Computed values

crystal, space group, functional, result
Nb3MnFe8, R3m, DFT-r2SCAN, shortest Fe–Fe distance 2.41 Å; Nb–Fe nearest-neighbor distance 2.78 Å; Mn–Fe nearest-neighbor distance 2.83 Å
MgNi4Ga3, R-3m, DFT-r2SCAN, Ni–Ga nearest-neighbor distance 2.38 Å; Mg–Ni nearest-neighbor distance 2.56 Å
TiCo6As4, P-6m2, DFT-r2SCAN, Co–As nearest-neighbor distance 2.25 Å; Ti–As nearest-neighbor distance 2.77 Å
C14H14N8S4, P2_1/c, r²SCAN+rVV10, H–N nearest-neighbor distance 1.02 Å; C–H nearest-neighbor distance 1.08 Å; C–N nearest-neighbor distance 1.31 Å; shortest C–C distance 1.38 Å; C–S nearest-neighbor distance 1.68 Å